Simulation summary

At the DFT (PBEsol) level, TaW (Cmmm) (+1.2% biaxial strain parallel to (001)) shows a lattice constant a of 3.242 Å, a lattice constant b of 4.618 Å, a lattice constant c of 4.456 Å, a density of 18.16 g/cm³, a mean distance to the nearest neighbour of 2.756 Å and a shortest distance from Ta to its first shell of neighbours of 2.756 Å.
According to DFT-LDA, Ga3Al3N2P4 (Cm) (-0.8% biaxial strain in the (010) plane) has a lattice constant a of 13.23 Å, a lattice constant b of 3.625 Å, a lattice constant c of 8.549 Å, a density of 3.729 g/cm³, a mean distance to the nearest neighbour of 2.086 Å and a shortest distance from P to its first shell of neighbours of 2.241 Å.